- niobium trialuminide (No. 139), S at a vacancy trap on the Nb sublattice: r2SCAN+rVV10 on rescaled r2SCAN geometries (remark: not checked against measurements) log₁₀(N_vac/N_host) for a trapped S fraction of 0.5 at T = 100 °C -58.6, log₁₀(N_vac/N_host) for a trapped S fraction of 0.5 at T = 400 °C -32.8, log₁₀(N_vac/N_host) for a trapped S fraction of 0.5 at T = 800 °C -20.9
- trinickel silicide (No. 221), S at a vacancy trap on the Si sublattice: RPBE on rescaled r2SCAN geometries (remark: not checked against measurements; the small cell strains the interstitial, raising its energy) log₁₀(N_vac/N_host) for a trapped S fraction of 0.5 at T = 100 °C -63.7, log₁₀(N_vac/N_host) for a trapped S fraction of 0.5 at T = 400 °C -35.7, log₁₀(N_vac/N_host) for a trapped S fraction of 0.5 at T = 800 °C -22.8
- AlSc (No. 221), S at a vacancy trap on the Al sublattice: RPBE on rescaled r2SCAN geometries (remark: not checked against measurements) log₁₀(N_vac/N_host) for a trapped S fraction of 0.5 at T = 100 °C -20.2, log₁₀(N_vac/N_host) for a trapped S fraction of 0.5 at T = 400 °C -11.6, log₁₀(N_vac/N_host) for a trapped S fraction of 0.5 at T = 800 °C -7.6
- titanium monosilicide (No. 62), S at a vacancy trap on the Ti sublattice: RPBE on rescaled r2SCAN geometries (remark: not checked against measurements) log₁₀(N_vac/N_host) for a trapped S fraction of 0.5 at T = 100 °C -38.2, log₁₀(N_vac/N_host) for a trapped S fraction of 0.5 at T = 400 °C -21.4, log₁₀(N_vac/N_host) for a trapped S fraction of 0.5 at T = 800 °C -13.6